First-principles data

PtCu2Zn6 (P-3m1, trigonal) | r2SCAN | mean Bader charge (Pt): -1.04 e | mean Bader charge (Cu): -0.05 e | mean Bader charge (Zn): 0.19 e